Au4AgIn (C2/m) was studied in PBEsol, where its formation energy equals -0.1 eV/atom.